DFT results

DFT-r2SCAN predicts that BiIn3O16Ta4 (P1) (remark: doubtful: the cell and its end members may not have kept one structure) has a ΔE_mix vs. P-1 BiTaO4 and P-1 InTaO4 of 17.51 meV per atom.